Task: estimate the LDA result for Mg2PN3 (space group Cmc21).
Answer: formation energy per atom -1.3 eV per atom